First-principles data

HSE06@PBE gives PbSi5N8 (space group R-3m) (+4.5% biaxial strain in the (0001) plane, other dimensions held) a theoretical min. direct gap of 1.940 eV. HSE06@PBE predicts that cesium sodium selenide (Cs5NaSe3) (space group P-62m) has a theoretical min. direct gap of 2.007 eV. PBE+D3 gives GeSiO4 (space group C2) (-4.5% [001] uniaxial strain, lateral dimensions fixed) a theoretical min. direct gap of 4.108 eV. GGA-PBEsol predicts that SrPbHfTiO6 (space group Pmmm) has a theoretical min. direct gap of 2.371 eV. GW (G0W0 from PBE) predicts that gallium aluminum nitride (GaAlN2) (space group R-3m) (P = 12 GPa) has a theoretical min. direct gap of 4.665 eV. LDA gives cubic perovskite CaZrO3 (in the unit cell of SrZrO3) a theoretical min. direct gap of 3.486 eV. B3LYP predicts that barium tin titanium oxide (BaSnTi2O7) (space group Imma) has a theoretical min. direct gap of 2.983 eV. r²SCAN gives NaLiTaNbO6 (space group R3) a theoretical min. direct gap of 4.647 eV.